Computed values

BiPt2SbY2(11-20) surface (R3m), 4.7 Å thin film by PBE -> average nearest-neighbor distance 2.716 angstrom, vertical distance between the film's topmost and bottommost nuclei 2.827 angstrom, separation of the closest pair of atoms 2.643 angstrom
As4Ga3In2P(11-20) surface (R3m), 4.1 Å thin film by r2SCAN -> average nearest-neighbor distance 2.411 angstrom, vertical distance between the film's topmost and bottommost nuclei 2.863 angstrom, separation of the closest pair of atoms 2.322 angstrom
fluorite-type Al2Cu(110) surface (Fm-3m), 10.1 Å thin film by PBEsol -> average nearest-neighbor distance 2.476 angstrom, vertical distance between the film's topmost and bottommost nuclei 8.132 angstrom, separation of the closest pair of atoms 2.469 angstrom
ZrPtSi2 (Pmc21), (010) surface, 20.8 Å film by PBEsol -> average nearest-neighbor distance 2.539 angstrom, vertical distance between the film's topmost and bottommost nuclei 19.76 angstrom, separation of the closest pair of atoms 2.446 angstrom
AlTh2(101) surface (I4/mcm), 6.7 Å thin film by r2SCAN -> average nearest-neighbor distance 3.048 angstrom, vertical distance between the film's topmost and bottommost nuclei 5.099 angstrom, separation of the closest pair of atoms 2.849 angstrom
antifluorite dimagnesium stannide(111) surface (Fm-3m), 11.7 Å thin film by PBEsol -> average nearest-neighbor distance 2.865 angstrom, vertical distance between the film's topmost and bottommost nuclei 9.186 angstrom, separation of the closest pair of atoms 2.818 angstrom
Pb3SeTe2(10-10) surface (P-3m1), 3.9 Å thin film by PBEsol -> average nearest-neighbor distance 2.899 angstrom, vertical distance between the film's topmost and bottommost nuclei 2.297 angstrom, separation of the closest pair of atoms 2.841 angstrom
NbSTe (R3m), sheet, 2 layers by PBE+D3(BJ) -> average nearest-neighbor distance 2.578 angstrom, thickness t measured between outermost atomic centres 9.806 angstrom, average spacing between neighboring layers 6.404 angstrom
Sb4Se3S3 (Pmn21), sheet, 1 layer by PBE+D3(BJ) -> average nearest-neighbor distance 2.586 angstrom, thickness t measured between outermost atomic centres 6.564 angstrom, lattice parameter a 3.904 angstrom, unit cell dimension b 9.267 angstrom
MgO2Zn(11-20) surface (R3m), 8.1 Å thin film by PBEsol -> average nearest-neighbor distance 1.920 angstrom, vertical distance between the film's topmost and bottommost nuclei 6.489 angstrom, separation of the closest pair of atoms 1.851 angstrom
MgHg2S3 (P3m1), (11-20) surface, 6.2 Å film by r2SCAN -> average nearest-neighbor distance 2.449 angstrom, vertical distance between the film's topmost and bottommost nuclei 4.535 angstrom, separation of the closest pair of atoms 2.376 angstrom
BrClHf2N2 (R3m), 2D sheet, 2 ML by PBE+D3(BJ) -> average nearest-neighbor distance 2.344 angstrom, thickness t measured between outermost atomic centres 15.86 angstrom, average spacing between neighboring layers 9.479 angstrom
tripotassium phosphide(0001) surface (P63/mmc), 15.2 Å thin film by PBE -> average nearest-neighbor distance 3.345 angstrom, vertical distance between the film's topmost and bottommost nuclei 13.65 angstrom, separation of the closest pair of atoms 3.300 angstrom
Ir3Ni2(100) surface (C2/m), 11.3 Å thin film by PBEsol -> average nearest-neighbor distance 2.535 angstrom, vertical distance between the film's topmost and bottommost nuclei 10.19 angstrom, separation of the closest pair of atoms 2.520 angstrom
BiGaNiZn(11-20) surface (P3m1), 8.1 Å thin film by LDA -> average nearest-neighbor distance 2.417 angstrom, vertical distance between the film's topmost and bottommost nuclei 6.949 angstrom, separation of the closest pair of atoms 2.306 angstrom
Ga2SSe (R3m), 2D sheet, 3 ML by PBE+D3(BJ) -> average nearest-neighbor distance 2.419 angstrom, thickness t measured between outermost atomic centres 20.38 angstrom, average spacing between neighboring layers 7.829 angstrom
4H-zinc monosulfide(11-20) surface (P63mc), 7.6 Å thin film by PBEsol -> average nearest-neighbor distance 2.260 angstrom, vertical distance between the film's topmost and bottommost nuclei 6.023 angstrom, separation of the closest pair of atoms 2.237 angstrom
Fe2SSe (P4mm), 2D sheet, 3 ML by rev-vdW-DF2 (remark: doubtful) -> average nearest-neighbor distance 2.194 angstrom, thickness t measured between outermost atomic centres 13.09 angstrom, average spacing between neighboring layers 5.239 angstrom
Al2N5Sc3(100) surface (C2/m), 8.8 Å thin film by PBEsol -> average nearest-neighbor distance 1.960 angstrom, vertical distance between the film's topmost and bottommost nuclei 7.693 angstrom, separation of the closest pair of atoms 1.814 angstrom
Co3Ni2Si10 (C2/m), (100) surface, 10.8 Å film by LDA -> average nearest-neighbor distance 2.258 angstrom, vertical distance between the film's topmost and bottommost nuclei 9.600 angstrom, separation of the closest pair of atoms 2.211 angstrom
Sb2Sn2Ti3(001) surface (C2/m), 10.7 Å thin film by PBEsol -> average nearest-neighbor distance 2.736 angstrom, vertical distance between the film's topmost and bottommost nuclei 9.482 angstrom, separation of the closest pair of atoms 2.706 angstrom
BrCl4K5(11-20) surface (R-3m), 4.6 Å thin film by PBE -> average nearest-neighbor distance 3.017 angstrom, vertical distance between the film's topmost and bottommost nuclei 2.555 angstrom, separation of the closest pair of atoms 2.998 angstrom
WMoSi4 (I41/amd), (001) surface, 15.6 Å film by PBEsol -> average nearest-neighbor distance 2.561 angstrom, vertical distance between the film's topmost and bottommost nuclei 14.17 angstrom, separation of the closest pair of atoms 2.506 angstrom
tantalum(III) nitride(10-10) surface (P63/mmc), 5.0 Å thin film by PBEsol -> average nearest-neighbor distance 2.123 angstrom, vertical distance between the film's topmost and bottommost nuclei 3.787 angstrom, separation of the closest pair of atoms 2.110 angstrom
β-gallium sesquiselenide(010) surface (Cc), 5.8 Å thin film by PBEsol -> average nearest-neighbor distance 2.366 angstrom, vertical distance between the film's topmost and bottommost nuclei 4.066 angstrom, separation of the closest pair of atoms 2.335 angstrom
Ge6NbTa2(001) surface (C222), 6.8 Å thin film by PBE -> average nearest-neighbor distance 2.658 angstrom, vertical distance between the film's topmost and bottommost nuclei 4.898 angstrom, separation of the closest pair of atoms 2.588 angstrom
InN2Y(110) surface (P4/mmm), 9.5 Å thin film by PBEsol -> average nearest-neighbor distance 2.314 angstrom, vertical distance between the film's topmost and bottommost nuclei 7.173 angstrom, separation of the closest pair of atoms 2.280 angstrom
NbMo (Cmmm), (010) surface, 11.4 Å film by PBEsol -> average nearest-neighbor distance 2.716 angstrom, vertical distance between the film's topmost and bottommost nuclei 9.115 angstrom, separation of the closest pair of atoms 2.660 angstrom
4H-metallic silver(0001) surface (P63/mmc), 16.9 Å thin film by PBE -> average nearest-neighbor distance 2.917 angstrom, vertical distance between the film's topmost and bottommost nuclei 14.47 angstrom, separation of the closest pair of atoms 2.917 angstrom
SnSi3C4 (P3m1), (11-20) surface, 8.0 Å film by PBEsol -> average nearest-neighbor distance 1.872 angstrom, vertical distance between the film's topmost and bottommost nuclei 7.020 angstrom, separation of the closest pair of atoms 1.761 angstrom
C40 NbSi2 (P6222), (0001) surface, 4.4 Å film by r2SCAN -> average nearest-neighbor distance 2.570 angstrom, vertical distance between the film's topmost and bottommost nuclei 2.292 angstrom, separation of the closest pair of atoms 2.570 angstrom
AsGa2N(11-20) surface (P3m1), 3.6 Å thin film by PBE -> average nearest-neighbor distance 2.003 angstrom, vertical distance between the film's topmost and bottommost nuclei 2.905 angstrom, separation of the closest pair of atoms 1.861 angstrom